## Ba2CdAsBi(110) surface (Cmc21, no. 36), 18.3 Å film
HISS results
theoretical band gap: 0.92 eV

## BaCa (P4/nmm, no. 129)
DFT-r2SCAN results
theoretical band gap: 0.00 eV

## In4GaP4As(010) surface (Imm2, no. 44), 4.1 Å film
DFT-PBEsol results
theoretical band gap: 1.26 eV

## Mo3RuCo2Si3 (P3m1, no. 156)
DFT-r2SCAN results
theoretical band gap: 0.00 eV

## La6AgGa (I4/mmm)
HSEsol results
theoretical band gap: 0.00 eV

## Pt2ZnGe2 (P-3m1)
HISS results
theoretical band gap: 0.00 eV

## ScTiTaO6(100) surface (P42nm, no. 102), 7.1 Å film
DFT-r2SCAN results
theoretical band gap: 3.13 eV

## NaSO2 (P2/c), (001) surface, 8.6 Å film
DFT-HSE06 results
theoretical band gap: 0.00 eV